crystal; space group; case; method; result
AgCu3O2; R-3m; at 16 GPa; PBEsol; lowest optical phonon at the zone centre (negative if imaginary) 67.01 cm⁻¹
AgLuOSe; I41md; -; MACE-MPA-0+D3(BJ) (machine-learned potential); lowest optical phonon at the zone centre (negative if imaginary) -152.8 cm⁻¹
α-quartz O2Si; -; -; PBE; lowest optical phonon at the zone centre (negative if imaginary) 114.3 cm⁻¹
BiSbS2I2; Pmn21; +1% uniaxial strain along [100]; PBE+D3(BJ); lowest optical phonon at the zone centre (negative if imaginary) 28.52 cm⁻¹
CCl2P2Sr2; C2/m; -1% biaxial strain parallel to (001); PET-OMat-S+D3(BJ) (machine-learned potential); lowest optical phonon at the zone centre (negative if imaginary) 46.34 cm⁻¹
Li2ClBr; P3m1; +1% biaxial strain in the (0001) plane; r2SCAN; "lowest optical phonon at the zone centre (negative if imaginary) 62.93 cm⁻¹; mean electronic relative permittivity 2.523"
AlCu4Ga3O8; P-3m1; -; SevenNet-l3i5 (machine-learned potential); lowest optical phonon at the zone centre (negative if imaginary) 31.80 cm⁻¹
ordered CdS0.5Se0.5; R3m; -3% biaxial strain parallel to (0001); PBEsol; lowest optical phonon at the zone centre (negative if imaginary) 34.39 cm⁻¹